First-principles data

We ran r²SCAN molecular dynamics on the recoil ejection of MoBr from the surface of Br/Mo(110) at a coverage of 1.2 atoms/nm² (MoBr kicked as a unit along the outward surface normal, shared ligands included, bound by 10 Mo-Mo and 2 Br-Mo bonds, Mo 2.09 Å below the topmost atom, 0.84 nm² supercell, T = 0 K, one 9.467 eV recoil trajectory) and found that its magnetic moment summed over the atomic spheres of the MoBr at 172.03 fs is 3.91 μ_B, its magnetic moment summed over the atomic spheres of the MoBr at 232.03 fs is 4.03 μ_B and its magnetic moment summed over the atomic spheres of the MoBr at 316.03 fs is 4.06 μ_B.